{"compound": "BiNbOs", "space_group": "F4̄3m", "method": "MS2", "computed direct gap E_g,dir [eV]": 1.537}